Simulation summary

According to r2SCAN, an orthorhombic Ta2BC(101) slab (Cmcm, orthorhombic) has a surface energy σ of 2.3 J m⁻².

According to r2SCAN, a perovskite SrRhO3(101) slab (Pnma, orthorhombic) has a surface energy σ of 1.2 J m⁻².

According to r²SCAN+U, an orthorhombic CuTiO3(121) slab (Imm2, orthorhombic) (remark: may be polar) has a surface energy σ of 1.1 J m⁻².

According to r2SCAN, an orthorhombic ordered CuI0.5Br1.5(001) slab (Imm2, orthorhombic) has a surface energy σ of 0.0 J m⁻².

According to r2SCAN, an orthorhombic Be2SiS2Br4(111) slab (Fdd2, orthorhombic) has a surface energy σ of 0.2 J m⁻².

According to r2SCAN, a tetragonal Li7CuGa8Te16(111) slab (P-4, tetragonal) has a surface energy σ of 0.4 J m⁻².

At the r2SCAN level, a cubic Os2VGa(110) slab (Fm-3m, cubic) shows a surface energy σ of 2.7 J m⁻².

At the r2SCAN level, the (100) surface of Ca6Au5 (Immm) shows a surface energy σ of 0.7 J m⁻².

At the r2SCAN level, an orthorhombic VNiPt(131) slab (Cmcm, orthorhombic) shows a surface energy σ of 2.0 J m⁻².

At the r2SCAN level, a tetragonal Hg5Ga2Se8(001) slab (I-4m2, tetragonal) shows a surface energy σ of 0.2 J m⁻².

According to r2SCAN, a rhombohedral Ta9Pt2C8(0001) slab (R-3m, rhombohedral) has a surface energy σ of 1.2 J m⁻².

At the PBEsol level, the (10-10) surface of AlTa3N4 (P63/mmc) shows a surface energy σ of 2.7 J m⁻².